DFT results

crystal	space group	system	method	remark	result	experimental value
ZnSiN₂ (zinc silicon nitride)	R3m	-	GGA-PBE	-	harmonic mean of the directional hole effective masses 0.530 m_0; VRH shear modulus G 90.25 GPa; VRH Young's modulus 229.6 GPa; C11 313.4 GPa; C12 109.9 GPa	-
Sc3GaN4	C2/m	on the lattice of Sc3InN4	GGA-PBEsol	-	lowest optical-branch frequency at the BZ center (negative for an imaginary mode) 76.93 cm^-1	-
GeSi3C3Sn	Pmm2	-	PET-MAD-S 1.6 (machine-learned potential)	-	VRH shear modulus G 94.11 GPa; VRH Young's modulus 233.7 GPa	-
C	Fd-3m	-	GW (G₀W₀@PBE)	-	calculated band gap 5.49 eV	band gap = 5.3 eV (diamond, 300 K)
Ga₂SeS	-	sheet	GGA-PBE	-	electron band mass 0.20 m_0	-
zinc-blende GaN	F-43m	+2.4% biaxial strain in the (110) plane, other dimensions held	Tersoff (force field)	-	lowest optical-branch frequency at the BZ center (negative for an imaginary mode) 727.7 cm^-1	-
AlIn₃N₄	Pm	-	GW (G₀W₀@PBEsol)	-	calculated band gap 0.94 eV	-
CsTaS3	P63mc	+1% biaxial strain in the (0001) plane	r2SCAN meta-GGA	-	atomic volume 29.3 A^3/atom	-
BeZn3S4	P3m1	-1% biaxial strain in the (11-20) plane	r2SCAN meta-GGA	-	calculated band gap 3.28 eV	-
Ni₂PdIrSi₄	Pm	biaxially strained by -1% in the (010) plane	GGA-PBE	-	density of states within about 0.2 eV of the Fermi energy 0.286 states/eV per atom	-
ZnBa₃P₂S	P4/mmm	-	GGA-PBEsol	doubtful: it includes the strain energy of another functional's geometry	formation energy per atom -1.17 eV per atom	-
Al₄Fe₂Be₅	C2/m	biaxially strained by -2.4% in the (001) plane	GGA-PBE	-	longest Al–X distance (X = first-shell neighbor) 2.965 Å; out-of-plane strain ε_⊥ for the (001) orientation 1.164 %	-
rock-salt sodium hydride	-	biaxially strained by -0.75% in the (001) plane	HSE06@PBE	-	calculated band gap 4.86 eV	-
Al₂PSb	R3m	+1.6% (0001) biaxial strain, out-of-plane dimension fixed	GGA-PBE	without LO-TO splitting	highest Γ-point phonon frequency 395 cm^-1	-
ZrTaC2	Imma	-	GGA-PBEsol	-	D_calc 10.48 g/cc; average nearest-neighbor distance 2.251 Å; a 6.418 Å; unit-cell parameter b 9.099 Å; lattice parameter c 6.428 Å	-
PbTl₂Se₃	C2/m	-	GGA-PBEsol	-	atomic volume 26.9 A^3/atom	-